{"compound": "LiNbN2 (lithium niobium nitride)", "space_group": "I41/amd, no. 141", "method": "DFT (r2SCAN)", "energy of formation [eV/atom]": -1.13}